Simulation summary

ZnBeO2 [I-42d, No. 122] by DFT-r2SCAN -> bulk modulus B_0 183 GPa